With DFT (r2SCAN), we obtain for interstitial H in a non-crystalline In-Ga-Zn mixed oxide (In:Ga:Zn = 1:1:2 by moles of metal) (total charge +1, hydroxyl O with neighbours Zn (1.97 Å) and In (2.13 Å), 1.75 Å between H and the next O) (remark: a learned potential made the glass; this method's wavenumbers just missed their lab check) a harmonic O-H stretching frequency of 3281 cm⁻¹.